DFT results

Calculations on the lithium lutetium cobalt carbide LiLu₃Co₂C₃ (Cccm, no. 66) (nonmagnetic calculation) with DFT-r2SCAN yield an energy of formation of -0.24 eV/atom. Calculations on silver metaniobate (R3, no. 146) with DFT-r2SCAN yield a density of 6.73 g/cm³, an energy above competing phases of 15 meV/atom and a cohesive energy of 5.64 eV/atom. Experiment gives AgNbO3 (perovskite type) a density of 6.782 g/cm³ (X-ray cell volume). Calculations on Ca2AlTaO6 (P21/c) with DFT-PBE yield a density of 5.62 g/cm³, an energy above competing phases of -9 meV/atom and a cohesive energy of 6.47 eV/atom. With DFT-r2SCAN, we obtain for Ni2GaSi3 (P-4m2) a net moment of 0.00 μB/atom. With r2SCAN+U, we obtain for the zinc chromium fluoride ZnCrF₅ (C2/c, no. 15) a density of 4.15 g/cm³ and an energy above competing phases of 48 meV/atom. With r2SCAN+rVV10, we obtain for LiVO3 (R3) a density of 3.34 g/cm³ and a cohesive energy of 5.50 eV/atom. As measured, LiVO3 (monoclinic, C2/c) has a density of 3.0005 g/cm³. With DFT-r2SCAN, we obtain for CoBe₃ intermetallic (Pm3̄m, no. 221) a volume of 8.3 Å³/atom. With DFT-r2SCAN, we obtain for the cobalt manganese sulfide CoMnS₂ (R3m, no. 160) an energy of formation of -0.79 eV/atom. Calculations on the tungsten technetium silicide WTc₂Si (Fm3̄m, no. 225) with rev-vdW-DF2 yield a volume of 14.1 Å³/atom. Calculations on the thallium strontium iodide TlSrI₃ (Pnma, no. 62) with an optimally tuned hybrid with spin-orbit coupling yield a calculated band gap of 4.55 eV. Calculations on TmRe (Pm-3m) with DFT-r2SCAN yield a density of 15.05 g/cm³ and a states at Fermi level of 1.307 per eV per atom. With DFT-r2SCAN, we obtain for CaPt₅Zn₂ intermetallic (I4/mmm, no. 139) a net moment of 0.00 μB/atom.